DFT results

## (301) Ni4Ti4Si7 surface (I4/mmm), no spin
r2SCAN results
work function Φ: 4.70 eV

## wurtzite zinc monoxide (P63mc)
r2SCAN results
electronic part of the relative permittivity at the r²SCAN level: 4.38
lab value: electronic permittivity 3.73

## ZnCu2SiTe3S (Cm), Ga_Si center
a hydrogen-like model (on r2SCAN's band mass) results
remark: a hydrogen-like estimate
acceptor ionization energy: 0.03 eV
energy separation between the deepest defect level and the nearest band edge: 0.03 eV

## (101) Nd3SbO7 surface (Cmcm)
r2SCAN results
remark: 4f levels left out
valence band maximum below the vacuum level: 5.96 eV

## chalcopyrite cadmium silicon diphosphide
HSE06 results
calculated E_g: 1.98 eV
lab value: band gap 2.2 eV

## MnBF5 (C2/c), neutral Va_Mn center, Mn-rich
r2SCAN+U results
E_form: 6.03 eV

## Al3Ba3N5 (P-1)
r2SCAN results
mass per unit volume: 5.25 g/cm^3
E_compound − E_competing phases: 42 meV per atom
cohesive energy (E_coh): 4.89 eV/atom

## SmAsO4 (I41/a)
r2SCAN (on a learned potential's structures, which DFT didn't relax again where its forces were small, with any size correction from that potential's own relaxations) results
migration energy E_m for 3D diffusion of H_i: 0.437 eV

## Ca2Mo3O8 (Cm)
r2SCAN results
average volume per atom: 12.4 Å³/atom

## (101) Sn2Be2As3P surface (C2)
r2SCAN results
remark: on (101), next to As and Sn
H2 dissociated-state energy with the fragments next to each other (r2SCAN meta-GGA): -0.92 eV

## Rh3La (R-3m)
r2SCAN results
magnetic moment per atom: 0.00 μ_B/atom

## half-Heusler SnCuMg
r2SCAN results
minimum site-exchange energy of two unlike atoms: 1.41 eV

## AlScZnO4 (Cmcm)
r2SCAN results
mass per unit volume: 4.30 g/cm^3
E_compound − E_competing phases: 100 meV per atom
cohesive energy (E_coh): 5.88 eV/atom

## (10-10) La5Ge3 surface (P63/mcm)
PBEsol results
surface energy: 0.95 J m⁻²

## NbP (I41md), temperature: 1600
PET-MAD corrected by r2SCAN, by classical dynamics at 300 K results
linear thermal expansivity at room temperature by molecular dynamics using an interatomic potential corrected by density functional theory: 6.6 ×10⁻⁶ K⁻¹

## NbTi2Si (P42/n)
r2SCAN results
average volume per atom: 16.5 Å³/atom